[HSE06 hybrid DFT] β-Si₃N₄, tin on the silicon site (SnSi), charge state -2, Sn relaxed off-center, resembling an interstitial–vacancy pair (remark: its small supercell probably lowers the symmetry): on-site IFC of Sn (softest axis) = 12.5 eV/Å², intermediate principal on-site spring constant k_mid of tin = 12.6 eV/Å², on-site force constant of Sn along the stiffest direction = 24.4 eV/Å²